1. O monovacancy close to the am-SiO2/beta-Ga2O3(-201) heterointerface, 3.1 Å from interface 2 in a-SiO2, coordinated by 2 Si: DFT-HSE06 (remark: one site in one model; shallow levels aren't counted; includes a wider rearrangement of the stack; its rebonding leaves an atom further out short of a bond) favored defect charge state with the Fermi level at EV of β-Ga2O3 2 e, favoured charge state q at EF = E_CBM of β-Ga2O3 0.00 e